Calculated properties

LDA run on SrCoSi (P4/nmm), neutral N interstitial, 24-atom cell, from the pure elements (remark: doubtful: it includes the strain energy of another functional's geometry) finished: formation enthalpy = -1.89 eV
PBEsol run on Co2Pd6Ni (Fmmm, #69), (100) slab, 7.6 Å thin film finished: total magnetic moment per atom = 0.77 μB per atom
r2SCAN+D3(BJ)-ATM run on TaCl3Br (Immm), neutral Br vacancy, 30-atom cell finished: total spin moment m_s of the cell = 1 Bohr magnetons, largest single-site spin moment (m_max) = 0.194 Bohr magnetons
r²SCAN run on Rh4PtAl5 (P4/mmm, #123), neutral point defect V_Al (site 2 of 3), periodic cell with 40 atoms finished: average outward displacement of the defect's nearest neighbors = -0.033 Å, max. displacement of host atoms = 0.113 Å
HSE03 run on Ag3Zn4Al2 (C2/m), neutral Ag vacancy (next to 2 Ag, 3 Al and 7 Zn), 36-atom cell finished: D(E) averaged from about 0.4 eV below to about 0.4 eV above E_F = 0.279 states/eV per atom
r2SCAN+rVV10 run on BeLa3CrS7 (P63, #173), neutral point defect V_S (site 2 of 3), 24 atoms per supercell, pure elements as reference (remark: not the ground state) finished: formation enthalpy = 3.43 eV
r2SCAN0 run on CaB2SnO6 (R-3, #148), neutral point defect V_B, periodic cell with 40 atoms finished: computed occupied-unoccupied gap = 3.969 eV, total spin moment m_s of the cell = 3 Bohr magnetons, largest single-site spin moment (m_max) = 0.785 Bohr magnetons
r2SCAN-L run on IrPd3Ge2Si2 (Pm, #6), point defect Bi_Ge (site 1 of 2), 1 in every 8 substituted finished: D(E) averaged from about 0.4 eV below to about 0.4 eV above E_F = 0.282 states/eV per atom
LDA run on ordered Hf0.25Ti0.75Ge0.5Si1.5 (C2, #5), point defect As_Ge (10-fold site), 1 in every 6 substituted (remark: doubtful: it includes the strain energy of another functional's geometry) finished: substitution energy = -0.34 eV
MS-PBEl run on V3Te2 (I4/mmm, #139), nanosheet, 2-layer-thick film finished: work function = 3.89 eV
PBEsol run on Co2NiAg (P4mm, #99) finished: total magnetic moment per atom = 0.94 μB per atom
optB88-vdW run on O3-LiMoO2, neutral point defect Li_Mo, 28 atoms per supercell, pure elements as reference (remark: doubtful: it includes the strain energy of another functional's geometry) finished: formation enthalpy = -2.75 eV
SOGGA run on YbPdTl (P31m, #157), point defect Zr_Yb, 1 in every 9 substituted finished: substitution energy = 0.89 eV
PBEsol run on RuPS (P21/c, #14) finished: heat of formation = -0.71 eV/atom
AM05 run on Cu3Al2 (R-3m, #166), (10-11) slab, 9.3 Å thin film finished: surface energy σ = 1.64 J m⁻²
r²SCAN run on Ir4InSe8 (I-4m2, #119) finished: D(E) averaged from about 0.4 eV below to about 0.4 eV above E_F = 0.504 states/eV per atom
r²SCAN run on CsVP2S7 (C2, #5), neutral point defect Vac_S (site 2 of 4), periodic cell with 33 atoms finished: total spin moment m_s of the cell = 6 Bohr magnetons, largest single-site spin moment (m_max) = 1.807 Bohr magnetons
HSE06 run on CuAl7 (P4/mmm), Li substituting for Cu, 1 in 4 (remark: doubtful) finished: D(E) averaged from about 0.4 eV below to about 0.4 eV above E_F = 0.291 states/eV per atom
HSE06 run on Zr2Co2Cu (P4/mbm, #127), (100) slab, 13.2 Å thin film finished: D(E) averaged from about 0.2 eV below to about 0.2 eV above E_F = 0.766 states/eV per atom
HSE06 run on ordered Sr0.5Ca2.5Mg2 (P4/mmm, #123), point defect Hf_Ca (site 2 of 3), 1 in every 20 substituted finished: D(E) averaged from about 0.4 eV below to about 0.4 eV above E_F = 0.758 states/eV per atom
r²SCAN run on In4GaP2As3 (C2) finished: a = 13.23 Å, length of lattice vector b = 5.939 Å, lattice constant c = 9.370 Å
HSE06 run on LaPtGa2, (001) surface slab, approximately 9 Å thick, indexed in the unit cell of the ordered structure finished: computed electronic band gap = 0.00 eV
HSE06+D3 run on ordered Bi2Te1.5S1.5 (Pmn21, #31) finished: mean interatomic distance between tellurium and its 3 nearest neighbouring atoms = 3.057 Å
r²SCAN run on Zr3Ti3Ge2Si (P-62m), (10-10) surface, 18.2 Å film finished: average nearest-neighbor distance = 2.665 Å, vertical distance between the film's topmost and bottommost nuclei = 16.73 Å, shortest interatomic distance = 2.518 Å